Simulation summary

At the vdW-DF2 level, Nb2Cu3 in Immm (on the lattice of Nb2Pd3) shows a DOS within ~0.2 eV of EF of 0.842 states/eV per atom.